Calculated properties

r2SCAN on r2SCAN+rVV10 geometries gives a surface O atom (bonded to 2 La, and to Mo of the adsorbate; 1.0 Å above the adsorbate-free surface's top heavy atom) beside intact adsorbed MoF6 on La$_2$O$_3$(0001) (hexagonal phase, clean surface) (coverage = 0.83/nm2) (remark: partly dissociated, with a bond stretched by over 18%; at best metastable, as a reacted form is lower; a bond of the surface opens) a Bader charge of O (ground state) of -0.95 e.

r2SCAN on r2SCAN+rVV10 geometries gives a surface O atom (bonded to Si, and to V of the adsorbate; 0.4 Å below the adsorbate-free surface's top heavy atom) beside the adsorbed product of the step O-VO(OiPr)2* + H2O → O-VO(OH)(OiPr)* + iPrOH (earlier: VO(OiPr)3 binds at O-H and loses OiPr as iPrOH) on (101) face of alpha-cristobalite SiO$_2$ carrying 4.9 hydroxyls per square nanometre as single silanols (coverage = 0.61/nm2) (remark: the product may have lower forms) a Bader charge of O (ground state) of -1.35 e and a Bader charge of O (with the core hole, counting its charge) of -0.81 e.

r²SCAN predicts that the La-N pair (La$_{Zr}$–N$_{O}$) in monoclinic zirconium dioxide (P2$_1$/c, monoclinic) (charge state 0, at the O site coordinated by 4 Zr at 2.15–2.27 Å) has a Bader charge of O (mean over 2 atoms 2.4 Å from the defect's centre) of -1.35 e, a Bader charge of Zr (one atom 2.6 Å from the defect's centre) of 2.59 e, a Bader charge of Zr (one atom 2.7 Å from the defect's centre) of 2.60 e, a Bader charge of O (one atom 2.7 Å from the defect's centre) of -0.92 e, a Bader charge of O (one atom 2.9 Å from the defect's centre) of -1.29 e and a Bader charge of Zr (one atom 3.0 Å from the defect's centre) of 2.63 e.

r²SCAN predicts that the Ta-vacancy pair (Ta$_{Hf}$–V$_{Zr}$) in ordered Hf$_{0.5}$Zr$_{0.5}$O$_2$ (Pc, monoclinic) (defect with net charge -3 in the polar orthorhombic polymorph, (001) planes occupied alternately by hafnium and zirconium) has a Bader charge of O (one atom 1.2 Å from the defect's centre) of -1.15 e, a Bader charge of O (one atom 2.0 Å from the defect's centre) of -1.29 e, a Bader charge of O (one atom 2.3 Å from the defect's centre) of -1.21 e, a Bader charge of O (one atom 2.7 Å from the defect's centre, the lower in value of 2 sorts there) of -1.34 e, a Bader charge of O (one atom 2.7 Å from the defect's centre, the higher in value of 2 sorts there) of -1.26 e and a Bader charge of O (one atom 2.9 Å from the defect's centre) of -1.33 e.

r²SCAN gives the Ta-Y pair (Ta$_{Hf}$–Y$_{Hf}$) in monoclinic hafnia (charge 0, atom: O with 1 Ta at 1.91 Å, 1 Hf at 2.16 Å and 1 Y at 2.22 Å, 1.9 Å from the defect) a Bader charge of O (ground state) of -1.24 e and a change in the Bader charge of O (from the perfect crystal) of 0.05 e.

r²SCAN gives the Hf-La pair (Hf$_{Al}$–La$_{Al}$) in α-aluminum oxide (R$\bar{3}$c, rhombohedral) (charge state +1) a Bader charge of O (mean over 3 atoms 1.6 Å from the defect's centre) of -1.52 e, a Bader charge of O (mean over 3 atoms 2.8 Å from the defect's centre) of -1.57 e, a Bader charge of Al (mean over 2 atoms 3.1 Å from the defect's centre) of 2.51 e, a Bader charge of O (mean over 3 atoms 3.1 Å from the defect's centre) of -1.55 e, a Bader charge of O (mean over 3 atoms 4.2 Å from the defect's centre) of -1.66 e and a Bader charge of O (mean over 2 atoms 5.7 Å from the defect's centre) of -1.68 e.